{"compound": "Ta(CH₃)₃Cl₂* + AlH(CH₃)₂* → Ta(CH₃)₃Cl* + AlH(CH₃)₂Cl* on Al₃Ta(110) (Al termination)", "method": "rev-vdW-DF2", "remark": "this method missed its lab check; an adsorbed state has a lower form, perhaps behind a barrier; DFT didn't follow the whole path", "barrier height from the separately adsorbed reactants [eV]": 0.62}